First-principles data

Q: What does r²SCAN give for tetragonal NbZr₃O in P4/mbm?
A: The net magnetic moment is 0.00 μB per atom.

Task: estimate the r²SCAN result for tetragonal InSc₈Se₄ in I4/m.
Answer: calculated band gap 0.00 eV

Q: What does Boltzmann equation in r2SCAN give for tetragonal BeCu₂GeTe₄ in I4̄?
A: The share of the lattice thermal conductivity that is tunnelling between modes at 300 K by the Boltzmann equation in r2SCAN is 0.49 %, the ratio of the lattice thermal conductivity in r2SCAN at 300 K in the best direction to that in the worst is 1.1, the lattice thermal conductivity in r2SCAN at 300 K in the worst direction is 10.91 W/(m K), the mean width of the phonons, as a share of their frequency, in r2SCAN at 300 K is 1.0 % and the mean lattice thermal conductivity at 300 K by the Boltzmann equation in r2SCAN is 11.65 W/(m K).

Task: estimate the r²SCAN result for hexagonal ScYO₃ in P6₃cm.
Answer: bulk modulus 162 GPa

Task: estimate the r²SCAN result for orthorhombic In₂ZnCu₂S₅ in C222₁.
Answer: volume 20.8 Å³ per atom

Q: What does r²SCAN give for the (111) face of sigma-phase AlTa₂?
A: The surface energy is 2.64 J/m².

Q: What does r²SCAN give for the (010) surface of Zr3AlC in Cmcm?
A: The surface energy is 1.84 J/m².

Q: What does r²SCAN give for the (121) surface of Li3AuS2 in Ibam?
A: The ionization potential is 4.72 eV.

Q: What does r²SCAN give for orthorhombic FeCo₂O₄ in Imma?
A: The bulk modulus is 202 GPa.

Q: What does r²SCAN give for MgAl2O4 spinel in Fd-3m?
A: The lattice thermal conductivity in its best direction at 300 K by the Boltzmann equation in r2SCAN is 35.83 W/(m K) and the rise in the lattice thermal conductivity in r2SCAN at 300 K with one isotope of each element is 1.25 %.

Task: estimate the HSE06 with independent particles, at long wavelengths result for monoclinic Sr₅BaO₆ in C2/m.
Answer: long-wave birefringence by independent particles on HSE06's bands 0.001 and long-wave refractive index by independent particles on HSE06's bands 1.82

Task: estimate the Boltzmann equation in r2SCAN+rVV10 result for Mg5SeS4 in I4/mmm.
Answer: share of the lattice thermal conductivity that is tunnelling between modes at 300 K by the Boltzmann equation in r2SCAN 5.31 %, ratio of the best direction's lattice thermal conductivity to the worst's at 300 K by the Boltzmann equation in r2SCAN 1.56, lattice thermal conductivity in its worst direction at 300 K by the Boltzmann equation in r2SCAN 6.25 W/(m K), mean width of the phonons, as a share of their frequency, at 300 K by the Boltzmann equation in r2SCAN 1.83 % and mean lattice thermal conductivity at 300 K by the Boltzmann equation in r2SCAN 8.57 W/(m K)